DFT results

- PdNiGe2 (Pmn21): DFT-LDA DOS(E_F) 0.300 states/eV per atom
- Sc₃GaO₆ (#148), at 3 GPa: MACE-MPA-0 (machine-learned potential) atomic volume 11.8 Å³ per atom
- Be2TeSe (P-4m2): SevenNet-0 (machine-learned potential) formation enthalpy -0.58 eV atom⁻¹
- HgZn5S4Se2 (Cm): Stillinger-Weber (force field) G_H 31.18 GPa, E_VRH 82.84 GPa, Poisson's ratio from the Hill-averaged bulk and shear moduli 0.328, aggregate compressional wave velocity V_P 4.854 km/s, polycrystalline shear wave velocity 2.454 km/s, Debye temperature Θ_D from the average sound velocity 293.4 K